Simulation summary

perovskite samarium scandate was studied in DFT-LDA, where its static permittivity (at 0 K) equals 23.6.

C at the fcc Cu Σ19(331)[1-10] symmetric tilt grain boundary (most stable interstitial site, one solute atom per 1.11 nm²) was studied in r2SCAN meta-GGA (remark: this method missed its lab check), where its segregation energy from an interstitial site in bulk Cu (negative if bound) equals -0.95 eV.

V_N defect in the interface region of Si3N4 on Si(001) (0.3 Å into the amorphous Si3N4 from interface 1, at a site bonded to 3 Si) was studied in HSE06 hybrid DFT (remark: one site in one model; a nearby site is lower; a lower state of another sort isn't counted; the carrier is trapped on other atoms nearby; the defect moves or rebonds away from this site; not converged with the cell's size; this method missed its lab check), where its transition level above valence band of Si (+1/0) equals 0.00 eV, its transition level below conduction band of Si (+1/0) equals 1.12 eV, its transition level above valence band of amorphous Si3N4 (+1/0) equals 1.50 eV and its transition level below conduction band of amorphous Si3N4 (+1/0) equals 2.94 eV.

An O atom (bonded to 1 In, 1 Ga and 1 Zn at 1.81 to 2.09 Å) in reduced-density amorphous InGaZnO4 (ρ = 4.75 g cm⁻³) (defect-free, quenched sample 6) was studied in LAK on r2SCAN geometries (remark: such values missed their lab check; a learned potential made the glass), where its quadrupole coupling C_Q of ¹⁷O equals 4.17 MHz.

A C atom (in C2H3O2, which has no bond to the surface; bonded to 3 H and C) of reacted acetic acid (split into C2H3O2 (with no bond to the surface) and H (on N)) on AlN(0001) with 75% NH2 and 25% NH3 on the top-layer Al sites (coverage 1.00 per nm²) was studied in PBEsol ΔSCF on r2SCAN+rVV10 geometries (remark: its lab check passed, but had no case like this; the slab has an unscreened polarization field; the slab's own field lowers the top's lines by roughly 0.55 eV against the substrate's; other products may be lower), where its core-level C 1s binding energy (from the vacuum level of the adsorbate-free surface, calibrated to one measured line) equals 288.77 eV.

CH2 adsorbed on a β-Si3N4(0001) surface terminated with 6.0 NH2 nm⁻² and 6.0 NH nm⁻² (coverage 0.67 per nm², intact) was studied in r2SCAN+rVV10 (remark: at best metastable, as a reacted form is lower in r2SCAN+rVV10), where its net Bader charge on the adsorbate equals -0.23 e, its vacuum level shift on adsorption equals 0.56 eV and its magnitude of the adsorbate's Hirshfeld spin moment equals 0.00 μB.

Within DFT (PBEsol), anatase TiO2:Zn (2 Zn replacing Ti, 2 O vacancies, 8-formula-unit cell) (lowest arrangement found, stress-free, space group P21, the ideal anatase cell's axes a ≤ b) (remark: not checked against measurements; the anatase cell is probably only metastable; the anatase cell is partly reconstructed) is found to have a lattice constant a of 3.377 Å, a lattice constant b of 3.868 Å, a lattice constant c of 10.265 Å, a volume per formula unit of 33.51 Å³ and a largest deviation of a cell angle from 90° of 1.4 degrees.

wurtzite GaN co-doped with Zn (8.33% of cation sites) and Hf (8.33% of cation sites) (stress-free, one quasi-random Ga40Zn4Hf4N48 cell) was studied in DFT (PBEsol) (remark: not checked against measurements), where its lattice constant a equals 3.224 Å and its lattice constant c equals 5.200 Å.

AlEt3 adsorbed on bare monoclinic ZrO2(-111) (coverage 0.75 per nm², intact) was studied in r2SCAN+rVV10 (remark: not checked against measurements; counts from the monomer, though the vapour can be largely dimers), where its adsorption energy (negative if bound) equals -2.63 eV.

Within harmonic transition-state theory on rev-vdW-DF2, the surface reaction Mo(NH3)Br2(ads) → MoBr2(ads) + NH3(ads) on Mo/N-terminated β-Mo2N(001) (remark: this method missed its lab check on barriers; the program warned about an electronic state) is found to have a log10 of the backward rate constant in s⁻¹ (300 °C, per site at unit coverages) of 5.6.

An O atom (bonded to 3 Si at 1.76 to 1.81 Å; 4.7 Å from the defect's centre; 5.7 Å into the amorphous SiO2 from the interface) at an O vacancy (charge +2; 3.0 Å into the amorphous SiO2 from the interface) in a stack of a-SiO2/a-InGaZnO4 stack was studied in r2SCAN ΔSCF on HSE06 geometries (remark: atoms' shifts narrowly missed their lab check; one small model of the interface; includes a wider rearrangement of the stack; atoms move off their sites; includes this model's interface dipole; not converged with the cell's size), where its core-level O 1s binding-energy shift (relative to the mean line inside the amorphous InGaZnO4 without the defect) equals 4.59 eV.

Mn in place of one Ir atom 3.8 Å below the Ir(100) surface was studied in rev-vdW-DF2 (remark: the real surface reconstructs, unlike this one), where its height of Mn above the clean surface's top atoms equals -3.79 Å, its displacement of Mn from the lattice site equals 0.02 Å, its distance from Mn to the nearest Ir equals 2.70 Å, its Bader charge of Mn equals 0.78 e, its change in the slab's magnetic moment equals 1.8 μB and its largest displacement of a host atom equals 0.03 Å.